Simulation summary

| formula | symmetry | functional | formation energy [eV per atom] |
|---|---|---|---|
| Sc2S2Se | R-3m, rhombohedral | rev-vdW-DF2 | -1.91 |